Computed values

spinel cadmium thiochromite [Fd-3m, #227], -1% (001) biaxial strain
functional: HSE06 hybrid DFT
calculated band-gap energy: 1.94 eV
experiment: unstrained CdCr2S4 (spinel, Fd-3m): optical gap 1.6 eV (298 K)